Computed values

optPBE-vdW run on cubic Ag3SO4F (space group P-43m, cubic) finished: atomic volume = 15 A^3/atom
mBJ run on tetragonal PbCdZn6Se8 (space group P-42m, tetragonal) finished: calculated minimum direct band gap = 2.282 eV
rVV10 run on rhombohedral Ge2Sc2S2Te3 (space group R3m, rhombohedral) finished: ΔEf = -0.9 eV/atom
r2SCAN run on hexagonal Ti4GaO2S (space group P-6m2, hexagonal) finished: atomic volume = 12 A^3/atom
HSE06 run on rhombohedral AgSnP (space group R3m, rhombohedral) finished: calculated electronic band gap = 1.5 eV
LDA run on trigonal Au2CrO2 (space group P-3m1, trigonal), biaxial ε∥ = -0.5%, (0001) plane (remark: doubtful) finished: near-Fermi-level density of states (DOS, window half-width ≈ 0.2 eV) = 0.513 states/eV per atom
HISS run on orthorhombic Pt3Ge2 (space group Cmcm, orthorhombic) finished: near-Fermi-level density of states (DOS, window half-width ≈ 0.4 eV) = 0.286 states/eV per atom
PBEsol run on rhombohedral Cs3TaSeTe3 (space group R3m, rhombohedral) finished: CBM effective mass = 0.96 m_e
PBEsol+D3 run on tetragonal ordered Mg0.5Zn0.5O (space group P4/mmm, tetragonal), at 5 GPa finished: calculated electronic band gap = 1.8 eV; vs experiment: Mg0.5Zn0.5O (alloy): band gap 4.5 eV (film, metastable solid solution)
PBEsol run on monoclinic ScAlTe3 (space group P21/m, monoclinic) (remark: without LO-TO splitting) finished: top zone-centre optical mode = 380 cm-1
r2SCAN run on tetragonal V4NbSi4 (space group I4/m, tetragonal) finished: near-Fermi-level density of states (DOS, window half-width ≈ 0.2 eV) = 0.715 states/eV per atom
r2SCAN+rVV10 run on Sr2HfZrO6 (space group Pm) finished: atomic volume = 18 A^3/atom